First-principles data

[HSE06] Al2TaZn [P4/mmm]: V/N = 15.4 Å³/atom
[PBEsol] NbRu3VW [P4mm], under biaxial strain of -0.8% in the (001) plane: V/N = 14.3 Å³/atom
[CHGNet 0.3.0 (machine-learned potential)] Mo3Ru [P21/m], external pressure of 3 GPa (remark: doubtful: it relaxed to a cell whose proportions differ from the given one's by over 8%): V/N = 15.3 Å³/atom
[r2SCAN] CuHfZr [P4/nmm]: V/N = 18.9 Å³/atom
[PBEsol] AuAlTeSe [P4mm], at 2 GPa: V/N = 21.2 Å³/atom
[HSE06] Na2NiO4Pb [P2/m]: V/N = 11.9 Å³/atom
[HSE06+D3] Ge2H2O3 [R-3]: V/N = 14.0 Å³/atom
[GAM] Cd5MgSe2Te4 [P3m1]: V/N = 35.7 Å³/atom
[rev-vdW-DF2] AuHSe [P-1]: V/N = 20.5 Å³/atom
[PBEsol] Fe4Ir [I4/m]: V/N = 11.8 Å³/atom
[MACE-MPA-0 (machine-learned potential)] Cd2CoHgTe4 [Pmm2]: V/N = 33.6 Å³/atom
[r2SCAN] ordered Hf0.75Zr0.25Fe2 [R3m]: V/N = 14.6 Å³/atom